Simulation summary

Formula	Case	Theory	Remark	Core-level Sr 3d binding-energy shift (relative to the perfect crystal) [eV]	Initial-state part of the Sr 3d shift (relative to the perfect crystal) [eV]	Final-state (screening) part of the Sr 3d shift (relative to the perfect crystal) [eV]
tetragonal SrTiO3	gold atom occupying a titanium lattice site (Au(Ti)), charge -1, atom: Sr with 12 O at 2.59 to 3.16 Å, 3.4 Å from the defect	r2SCAN ΔSCF	such values missed their lab check, which had only other elements	0.08	0.09	-0.01